DFT results

[HSE06 on r2SCAN geometries] In-Ga-Zn oxide (amorphous, 3:1:2 metal atomic ratio), O atom (bonded to 3 In and 1 Zn; 3.53 Å from the defect) at an O vacancy (charge 0; the missing O was bonded to 3 In; nearest metals In at 1.8 Å, In at 1.8 Å, In at 2.1 Å, Ga at 3.6 Å and Zn at 3.7 Å) (remark: such values missed their lab check; a learned potential made the glass): ¹⁷O NMR quadrupolar coupling parameter C_Q = -1.68 MHz
[RPBE] IrSi (space group Pnma), Si vacancy (remark: the same calculation in r2SCAN missed its lab check on diffusion in compounds; the perfect crystal would probably distort at 0 K; a lower path may exist; the crystal distorts easily, so it may depend on the cell): migration energy along a = 1.42 eV, migration barrier along c = 1.42 eV
[RPBE] gamma-TiH (space group P4₂/mmc, No. 131) (remark: the lattice has imaginary phonons at 295 K in one or more functionals): lattice constant a = 2.977 angstrom, unit cell dimension c = 4.619 angstrom
[r2SCAN on r2SCAN+rVV10 geometries] hydroxylated m-HfO₂(1̄11) slab with 2.3 singly coordinated and 2.3 bridge-bonded OH groups per nm² of surface, F atom (bonded to C, and to Hf of the surface) of intact adsorbed hexafluorobutadiene, coverage 0.76 × 10¹⁴ cm⁻² (remark: a bond of the surface opens): ground-state Bader charge of F = -0.69 e, Bader charge on core-ionised F, counting the hole's positive charge = 0.03 e, screening electrons gained by the adsorbate with the core hole (Bader count, which overstates charge transfer) = 0.13
[r2SCAN+rVV10] bilayer of PtSSe (S-Pt-Se from the bottom) on H-MoTe2 in AbA AcB stacking, site order bottom to top, uppercase = anion, coherently strained layers (remark: not checked against measurements): energy relative to AbA BaC stacking = 93.68 meV per unit cell, vertical distance between the nearest atomic planes of adjacent layers = 3.927 angstrom, ΔV (top vacuum − bottom vacuum) = 571.2 mV
[r2SCAN-D4//ωB97X-D3(BJ)] gas-phase EI fragmentation pathway Ge(SiH₃)₄ + e⁻ → [Ge(SiH₃)₃]⁺ + SiH₃ + 2e⁻ (remark: not checked against measurements): thermochemical threshold at 0 K = 10.01 eV
[r2SCAN] diamond cubic Si (space group Fd3̄m, No. 227), substitutional Re, in the q = -1 charge state: off-centre shift of rhenium relative to the lattice site = 0.01 angstrom
[r2SCAN] polar orthorhombic Hf₀.₅Zr₀.₅O₂ (space group 29) with cation-site Lu at 6.25% and compensating O vacancies on 1.56% of the O sublattice, fully relaxed, one Hf₁₅Zr₁₅Lu₂O₆₃ special quasirandom structure (SQS), single-domain, x_1 along the long axis and x_3 along P, with P referenced to fluorite (remark: not checked against measurements): elastic tensor component C44 = 85 GPa, elastic tensor component C55 = 79 GPa, elastic tensor component C66 = 115 GPa